crystal, space group, theory, result
Zn2Mn, "I4/mmm, No. 139", DFT (r2SCAN), N_3d(E_F) of Mn in states/(eV·Mn atom) 0.52; N_3d(E_F) of Zn in states/(eV·Zn atom) 0.009
vanadium sesquisulfide, "P2_1/m, No. 11", DFT (r2SCAN), mean Bader atomic volume of vanadium 9.5 Å^3; mean Bader atomic volume of sulfur 22.4 Å^3
ordered Hg0.5Cd0.5S, "P2_1/m, No. 11", r2SCAN+rVV10 shifted to the HSE06 gap, refractive index at 31° from [001] at a wavelength of 589 nm 2.57; refractive index along the b axis at 589 nm 2.96; principal refractive index at 589 nm (35° from a) 3.19
Au6BaGe2, "P4/mmm, No. 123", DFT (r2SCAN), volume-normalised absorption cross-section of a small spherical particle in water over 400–700 nm 17 μm²/μm³; volume-normalised absorption cross-section of a small spherical particle in water over 700–1350 nm 5.0 μm²/μm³
Pu3UTl3Te8, "R-3m, No. 166", r2SCAN+rVV10, electron occupation of the 6d subshell per plutonium atom 2.1; electron occupation of the 5f subshell per plutonium atom 5.4; normalized first moment of the occupied Pu 5f projected density of states about E_F -1.00 eV; electron occupation of the 5s subshell per tellurium atom 1.6; normalized first moment of the occupied Te 5s projected density of states about E_F -10.72 eV; electron occupation of the 5p subshell per tellurium atom 4.3
ordered Mg1.5Zn0.5Au, "Cmmm, No. 65", DFT (r2SCAN), density of states at the Fermi level with spin-orbit coupling 0.27 per eV per atom
Mn3Fe2SnP6O24, "P1, No. 1", hybrid DFT (HSE06), calculated direct band gap 1.21 eV; calculated E_gap with SO coupling 1.21 eV
La6P3OS2, "C2/m, No. 12", r2SCAN+rVV10, C46 -7.7 GPa